Simulation summary

rVV10 predicts that ZrTiSe$_{6}$ [Pm] has a formation energy per atom of -0.90 eV per atom. vdW-DF2 gives V$_{2}$GaC [R3m] a formation energy per atom of -0.41 eV per atom. r2SCAN predicts that Ag$_{2}$H$_{6}$P$_{2}$IBr [Pm] has a formation energy per atom of -0.23 eV per atom. r2SCAN+rVV10 predicts that MoRuNiAl [F$\bar{4}$3m] has a formation energy per atom of -0.23 eV per atom. HSE06 predicts that OsIr$_{3}$ [Cmmm] has a formation energy per atom of 0.03 eV per atom. PBEsol predicts that CsNaZnO$_{2}$ [C2/c] has a formation energy per atom of -1.37 eV per atom. MS-PBEl predicts that BaSrGe [F$\bar{4}$3m] has a formation energy per atom of -0.48 eV per atom. HSE06 predicts that Pd$_{2}$InGa [P4/mmm] has a formation energy per atom of -0.73 eV per atom.